First-principles data

crystal	symmetry	system	method	remark	result	expt.
AlGa2InAs4	#38	zinc substituting for aluminum, 1 out of 4	r²SCAN	-	unit cell dimension a 4.075 angstrom; cell length b 8.173 angstrom; cell parameter along the c axis 11.58 angstrom; average nearest-neighbor distance at the 4-coordinate dopant site 2.468 angstrom; per-atom volume change ΔV/V_0 -0.302 %	-
MoN	P3m1	As substituting for N, 1 in 18	r²SCAN	-	unit cell dimension a 2.905 angstrom; cell parameter along the c axis 2.866 angstrom; average nearest-neighbor distance at the 6-coordinate dopant site 2.396 angstrom; per-atom volume change ΔV/V_0 3.935 %	-
Fe4Co3NiB4	Amm2	-	r²SCAN	-	unit cell dimension a 7.071 angstrom; cell length b 4.167 angstrom; cell parameter along the c axis 7.244 angstrom	-
CuGePS	#160	tin substituting for germanium, 1 out of 13	r²SCAN	-	unit cell dimension a 3.762 angstrom; cell parameter along the c axis 18.51 angstrom; average nearest-neighbor distance at the 4-coordinate dopant site 2.494 angstrom; per-atom volume change ΔV/V_0 1.034 %	-
Mg2VNi9	P4/mmm	-	r²SCAN	-	unit cell dimension a 3.571 angstrom; cell parameter along the c axis 10.73 angstrom	-
CoCr2Ge	#216	indium substituting for germanium, 1 out of 8	PBEsol	doubtful	unit cell dimension a 5.734 angstrom; average nearest-neighbor distance at the 8-coordinate dopant site 2.560 angstrom; per-atom volume change ΔV/V_0 2.093 %	-
A15 Mo3Ge	#223	-	r²SCAN	-	unit cell dimension a 4.935 angstrom	a = 4.93 Å (cubic)
tetragonal scheelite BiVO4	I41/a	Ti substituting for V, 1 in 4	r²SCAN	-	unit cell dimension a 5.137 angstrom; cell parameter along the c axis 11.48 angstrom; average nearest-neighbor distance at the 4-coordinate dopant site 1.840 angstrom; per-atom volume change ΔV/V_0 -0.619 %	-
BeZnSn2As4	I-42m	-	r²SCAN	-	unit cell dimension a 5.783 angstrom; cell parameter along the c axis 11.37 angstrom	-
U3BaK4O12	#229	nitrogen substituting for oxygen (next to 2 U), 1 out of 24	PBEsol	-	unit cell dimension a 8.795 angstrom; average nearest-neighbor distance at the 2-coordinate dopant site 2.226 angstrom; per-atom volume change ΔV/V_0 0.344 %	-
Ir2Pu	#227	zirconium substituting for plutonium, 1 out of 8	PBEsol	-	unit cell dimension a 7.461 angstrom; average nearest-neighbor distance at the 16-coordinate dopant site 3.114 angstrom; per-atom volume change ΔV/V_0 -0.651 %	-
Ni3N	P6322	Al substituting for Ni, 1 in 18	r²SCAN	-	unit cell dimension a 4.598 angstrom; cell parameter along the c axis 4.248 angstrom; average nearest-neighbor distance at the 2-coordinate dopant site 1.983 angstrom; per-atom volume change ΔV/V_0 1.295 %	-
TaHf2Mg3N6	#12	-	r²SCAN	-	unit cell dimension a 13.65 angstrom; cell length b 3.132 angstrom; cell parameter along the c axis 6.281 angstrom	-
ScKSeTe	#160	-	r²SCAN	-	unit cell dimension a 4.146 angstrom; cell parameter along the c axis 23.61 angstrom	-
Y2SrS3	#164	-	r²SCAN	-	unit cell dimension a 4.004 angstrom; cell parameter along the c axis 9.895 angstrom	-
PtRhWV	#47	copper substituting for platinum, 1 out of 8	r²SCAN	-	unit cell dimension a 3.786 angstrom; cell length b 3.830 angstrom; cell parameter along the c axis 3.917 angstrom; average nearest-neighbor distance at the 12-coordinate dopant site 2.697 angstrom; per-atom volume change ΔV/V_0 -0.626 %	-